Simulation summary

Q: What does HSE06 give for the (100) facet of cubic ordered Hg0.25Cd0.75Se (#215) (Hg (out of HgCd) termination above 2 Se, from the bulk band edges)?
A: The EA is 4.9 eV.